Computed values

At the r2SCAN level, the Hf-Cu-In compound Hf3Cu2In3 (P-62m) shows an average Bader volume per Hf atom of 16.1 Å³, an average Bader volume per Cu atom of 17.4 Å³ and an average Bader volume per In atom of 23.2 Å³.